Calculations on Si-site Al in Rh<sub>2</sub>CaSi<sub>2</sub> (I4/mmm, no. 139) (1-in-10 replacement) with HSE06 yield a density of states within about 0.4 eV of the Fermi level of 0.255 states/eV per atom.
With r2SCAN+D3(BJ), we obtain for a neutral Rh-on-Nb antisite in NbRh2Pt (P4/mmm) (32-atom cell) a density of states within about 0.4 eV of the Fermi level of 0.781 states/eV per atom.
With v2-sregTM, we obtain for a neutral Po vacancy defect in La<sub>4</sub>PoTe<sub>3</sub> (Pm-3m, no. 221) (32-atom supercell) a density of states within about 0.4 eV of the Fermi level of 0.745 states/eV per atom.
With PBEsol, we obtain for Pd6Sn2P (P31m) a density of states within about 0.4 eV of the Fermi level of 0.270 states/eV per atom.